Within PET-MAD-S 1.6+D3(BJ) (machine-learned potential), Ba3SrPt4Te4 (C2/m, #12) is found to have a shear modulus (Hill average) of 29.27 GPa, a Young's modulus (Hill average) of 76.29 GPa, a highest zone-centre vibration of the computed cell of 183.6 cm⁻¹, an energy of mixing from BaPtTe and SrPtTe in the P63/mmc structure of 4.963 meV/atom, a Poisson's ratio (Hill average) of 0.303 and a longitudinal speed of sound in a polycrystal of 3.425 km/s.